indium zinc oxide (amorphous, 1 In per 3 Zn), O atom (bonded to 4 Zn; 2.57 Å from the defect) at an O vacancy (charge +2; the missing O was bonded to 4 Zn; nearest metals Zn at 2.4 Å, Zn at 2.5 Å, Zn at 2.5 Å, Zn at 2.6 Å and Zn at 2.8 Å) by r2SCAN (remark: such values missed their lab check; a learned potential made the glass; the sign means little, as η is near 1) -> ¹⁷O QCC (C_Q) 2.52 MHz, asymmetry parameter η of the electric field gradient tensor 0.94
non-crystalline InGaZnO4, O atom (bonded to 2 In, 1 Ga and 1 Zn; to 1 In, 1 Ga and 1 Zn without the defect; 3.51 Å from the defect) at an O vacancy (charge +2; the missing O was bonded to 1 In, 1 Ga and 2 Zn; nearest metals Zn at 1.9 Å, Ga at 2.1 Å, Zn at 2.5 Å, In at 3.0 Å and Ga at 3.1 Å) by r2SCAN (remark: such values missed their lab check; a learned potential made the glass; the sign means little, as η is near 1) -> ¹⁷O QCC (C_Q) -3.06 MHz, asymmetry parameter η of the electric field gradient tensor 0.97
indium gallium oxide (amorphous, 2 In per 1 Ga), O atom (bonded to 2 In and 2 Ga; 3.48 Å from the defect) at interstitial H (charge +1; as a hydroxyl; nearest metals Ga at 2.4 Å, In at 2.4 Å, Ga at 2.6 Å, Ga at 2.6 Å and In at 2.8 Å) by HSE06 on r²SCAN geometries (remark: such values missed their lab check; a learned potential made the glass; includes a lasting rearrangement of the glass) -> ¹⁷O QCC (C_Q) 2.38 MHz
indium zinc oxide (amorphous, 1 In per 5 Zn), O atom (bonded to 3 In and 1 Zn; 3.51 Å from the defect) at an O vacancy (charge 0; the missing O was bonded to 1 In and 3 Zn; nearest metals Zn at 1.6 Å, Zn at 1.7 Å, In at 2.2 Å, Zn at 2.6 Å and Zn at 3.1 Å) by r2SCAN (remark: such values missed their lab check; a learned potential made the glass) -> ¹⁷O QCC (C_Q) 3.18 MHz, asymmetry parameter η of the electric field gradient tensor 0.43
amorphous mixed oxide of indium, gallium and zinc in the atomic proportions 1:2:1, O atom (bonded to 3 Ga; 3.72 Å from the defect) at interstitial H (charge -1; as a hydroxyl; nearest metals Zn at 2.4 Å, Ga at 2.5 Å, Zn at 2.6 Å, Ga at 2.7 Å and Zn at 2.7 Å) by HSE06 on r²SCAN geometries (remark: such values missed their lab check; a learned potential made the glass; it may ionize in a larger cell; metals trap two of the electrons, and in HSE06 such forms are almost never as stable as charge +1) -> ¹⁷O QCC (C_Q) 5.92 MHz
amorphous mixed oxide of indium, gallium and zinc in the atomic proportions 2:2:1, O atom (bonded to 1 In, 2 Ga and 2 Zn at 2.06 to 2.24 Å), sample 3, generated by quenching, no defect introduced by LAK on r²SCAN geometries (remark: such values missed their lab check; a learned potential made the glass) -> ¹⁷O QCC (C_Q) 2.30 MHz
amorphous mixed oxide of indium, gallium and zinc in the atomic proportions 5:1:6, O atom (bonded to 1 In and 3 Zn; 2.80 Å from the defect) at an O vacancy holding two H (charge 0; as two H on metals; the missing O was bonded to 1 In and 3 Zn; nearest metals Zn at 1.9 Å, Zn at 1.9 Å, In at 2.1 Å, Zn at 2.2 Å and In at 3.6 Å) by HSE06 on r²SCAN geometries (remark: such values missed their lab check; a learned potential made the glass) -> ¹⁷O QCC (C_Q) 2.35 MHz
amorphous mixed oxide of indium, gallium and zinc in the atomic proportions 1:3:6, O atom (bonded to 2 Ga and 1 Zn; 2.25 Å from the defect) at interstitial H (charge -1; as a hydroxyl; nearest metals Zn at 2.5 Å, Zn at 2.6 Å, In at 2.7 Å, Ga at 3.0 Å and Zn at 3.0 Å) by LAK on r²SCAN geometries (remark: such values missed their lab check; a learned potential made the glass; it may ionize in a larger cell; metals trap two of the electrons, and in HSE06 such forms are almost never as stable as charge +1; includes a lasting rearrangement of the glass; the sign means little, as η is near 1) -> ¹⁷O QCC (C_Q) -4.51 MHz
amorphous mixed oxide of indium, gallium and zinc in the atomic proportions 3:1:2, O atom (bonded to 3 In at 2.07 to 2.14 Å), sample 1, generated by quenching, no defect introduced by HSE06 on r²SCAN geometries (remark: such values missed their lab check; a learned potential made the glass) -> ¹⁷O QCC (C_Q) 5.24 MHz
amorphous mixed oxide of indium, gallium and zinc in the atomic proportions 1:3:2, O atom (bonded to 1 In and 3 Zn; 3.30 Å from the defect) at an O vacancy (charge +2; the missing O was bonded to 1 In, 1 Ga and 1 Zn; nearest metals Zn at 2.4 Å, In at 2.9 Å, Ga at 3.2 Å, Ga at 3.3 Å and Ga at 3.4 Å) by HSE06 on r²SCAN geometries (remark: such values missed their lab check; a learned potential made the glass) -> ¹⁷O QCC (C_Q) -2.29 MHz
non-crystalline Ga2O3, O atom (bonded to 3 Ga; 3.09 Å from the defect) (the lower in coupling of 2 such) at an O vacancy (charge +2; the missing O was bonded to 3 Ga; nearest metals Ga at 2.6 Å, Ga at 2.8 Å, Ga at 2.8 Å, Ga at 3.0 Å and Ga at 3.2 Å) by LAK on r²SCAN geometries (remark: such values missed their lab check; a learned potential made the glass) -> ¹⁷O QCC (C_Q) 6.13 MHz
indium gallium oxide (amorphous, 1 In per 1 Ga), O atom (bonded to 1 In and 2 Ga at 1.85 to 2.15 Å), sample 2, generated by quenching, no defect introduced by LAK on r²SCAN geometries (remark: such values missed their lab check; a learned potential made the glass) -> ¹⁷O QCC (C_Q) 3.21 MHz
amorphous In-Zn oxide (In:Zn = 2:1), O atom (bonded to 3 In and 1 Zn at 1.94 to 2.42 Å), defect-free, quenched sample 1 by LAK on r²SCAN geometries (remark: such values missed their lab check; a learned potential made the glass) -> ¹⁷O QCC (C_Q) -2.77 MHz
amorphous In-Ga-Zn oxide (In:Ga:Zn = 1:1:2), O atom (bonded to 2 In and 2 Zn at 2.01 to 2.12 Å), defect-free, quenched sample 6 by HSE06 on r²SCAN geometries (remark: such values missed their lab check; a learned potential made the glass) -> ¹⁷O QCC (C_Q) 2.18 MHz
amorphous mixed oxide of indium, gallium and zinc in the atomic proportions 2:1:1, O atom (bonded to 1 In, 1 Ga and 1 Zn at 1.82 to 2.04 Å), sample 7, generated by quenching, no defect introduced by r2SCAN (remark: such values missed their lab check; a learned potential made the glass) -> ¹⁷O QCC (C_Q) 4.63 MHz, asymmetry parameter η of the electric field gradient tensor 0.09
amorphous In-Ga oxide (In:Ga = 3:1), O atom (bonded to 4 In; 2.78 Å from the defect) at an O vacancy (charge +2; the missing O was bonded to 2 In and 1 Ga; nearest metals In at 2.4 Å, In at 2.5 Å, Ga at 3.0 Å, In at 3.2 Å and Ga at 3.4 Å) by r2SCAN (remark: such values missed their lab check; a learned potential made the glass) -> ¹⁷O QCC (C_Q) -3.05 MHz, asymmetry parameter η of the electric field gradient tensor 0.52
amorphous mixed oxide of indium, gallium and zinc in the atomic proportions 2:1:2, O atom (neighbours Zn at 1.98 Å (which has 4 O), Zn at 2.07 Å (4 O), In at 2.16 Å (6 O), In at 2.18 Å (6 O); 2.74 Å from the defect) at an O vacancy holding one H (charge +1; as H on metal; the missing O was bonded to 2 Ga and 1 Zn; nearest metals Ga at 1.8 Å, Zn at 2.1 Å, Ga at 2.3 Å, Zn at 2.9 Å and In at 3.2 Å) by r2SCAN (remark: such values missed their lab check; a learned potential made the glass) -> ¹⁷O QCC (C_Q) 2.79 MHz, asymmetry parameter η of the electric field gradient tensor 0.39
amorphous In-Ga-Zn oxide (In:Ga:Zn = 5:1:3), O atom (bonded to 3 In and 1 Zn; 3.86 Å from the defect) at interstitial H (charge -1; as H on metal; nearest metals In at 1.9 Å, In at 2.1 Å, Ga at 2.2 Å, Zn at 3.0 Å and Zn at 3.1 Å) by r2SCAN (remark: such values missed their lab check; a learned potential made the glass; usually not the lowest form at this charge) -> ¹⁷O QCC (C_Q) -2.69 MHz, asymmetry parameter η of the electric field gradient tensor 0.41
amorphous In-Ga-Zn oxide (In:Ga:Zn = 4:2:3), O atom (bonded to 2 In, 1 Ga and 1 Zn; 3.75 Å from the defect) at interstitial H (charge -1; as H on metal; nearest metals In at 1.8 Å, Zn at 1.8 Å, Ga at 2.8 Å, In at 2.9 Å and Zn at 3.0 Å) by r2SCAN (remark: such values missed their lab check; a learned potential made the glass; usually not the lowest form at this charge) -> ¹⁷O QCC (C_Q) 2.39 MHz, asymmetry parameter η of the electric field gradient tensor 0.51
amorphous Ga-Zn oxide (Ga:Zn = 5:1), O atom (bonded to 3 Ga; 3.59 Å from the defect) at an O vacancy (charge 0; the missing O was bonded to 3 Ga; nearest metals Ga at 1.4 Å, Ga at 1.5 Å, Ga at 2.1 Å, Ga at 3.2 Å and Ga at 3.3 Å) by LAK on r²SCAN geometries (remark: such values missed their lab check; a learned potential made the glass) -> ¹⁷O QCC (C_Q) 6.01 MHz
amorphous mixed oxide of indium, gallium and zinc in the atomic proportions 4:1:1, O atom (of a hydroxyl; neighbours Zn at 2.04 Å (which has 4 O), In at 2.15 Å (6 O), In at 2.18 Å (6 O); H at 1.023 Å; 1.02 Å from the defect) at interstitial H (charge -1; as a hydroxyl; nearest metals In at 2.4 Å, Zn at 2.6 Å, In at 2.8 Å, In at 2.8 Å and In at 3.1 Å) by LAK on r²SCAN geometries (remark: such values missed their lab check; a learned potential made the glass; metals trap two of the electrons, and in HSE06 such forms are almost never as stable as charge +1; includes a lasting rearrangement of the glass) -> ¹⁷O QCC (C_Q) -3.86 MHz, asymmetry parameter η of the electric field gradient tensor 0.46
non-crystalline In2O3, O atom (bonded to 4 In; 2.66 Å from the defect) at an O vacancy holding two H (charge +2; as one H on metal and a hydroxyl; the missing O was bonded to 4 In; nearest metals In at 1.9 Å, In at 2.2 Å, In at 2.3 Å, In at 2.5 Å and In at 3.7 Å) by r2SCAN (remark: such values missed their lab check; a learned potential made the glass) -> ¹⁷O QCC (C_Q) 3.03 MHz, asymmetry parameter η of the electric field gradient tensor 0.53
amorphous mixed oxide of indium, gallium and zinc in the atomic proportions 3:1:1, O atom (bonded to 3 In and 1 Ga; 2.98 Å from the defect) at an O vacancy holding one H (charge -1; as H on metal; the missing O was bonded to 2 In and 1 Ga; nearest metals Ga at 1.9 Å, In at 2.2 Å, In at 2.5 Å, In at 3.5 Å and In at 3.7 Å) by LAK on r²SCAN geometries (remark: such values missed their lab check; a learned potential made the glass; it may ionize in a larger cell; metals trap two of the electrons, and in HSE06 such forms are almost never as stable as charge +1) -> ¹⁷O QCC (C_Q) -2.87 MHz
amorphous In-Ga-Zn oxide (In:Ga:Zn = 10:1:1), O atom (bonded to 3 In; 3.29 Å from the defect) at an O vacancy (charge +2; the missing O was bonded to 4 In; nearest metals In at 2.1 Å, In at 2.3 Å, In at 2.7 Å, In at 2.9 Å and In at 3.2 Å) by HSE06 on r²SCAN geometries (remark: such values missed their lab check; a learned potential made the glass) -> ¹⁷O QCC (C_Q) 4.52 MHz
amorphous In-Ga-Zn oxide (In:Ga:Zn = 1:4:1), O atom (bonded to 2 Ga and 1 Zn; 2.92 Å from the defect) at an O vacancy (charge 0; the missing O was bonded to 1 In and 2 Ga; nearest metals Ga at 1.3 Å, Ga at 1.7 Å, In at 2.5 Å, Ga at 3.1 Å and Ga at 3.4 Å) by r2SCAN (remark: such values missed their lab check; a learned potential made the glass; the sign means little, as η is near 1) -> ¹⁷O QCC (C_Q) 4.52 MHz, asymmetry parameter η of the electric field gradient tensor 0.99
amorphous In-Ga-Zn oxide (In:Ga:Zn = 1:1:4), O atom (bonded to 1 Ga and 2 Zn at 1.85 to 1.90 Å), defect-free, quenched sample 3 by LAK on r²SCAN geometries (remark: such values missed their lab check; a learned potential made the glass) -> ¹⁷O QCC (C_Q) 3.54 MHz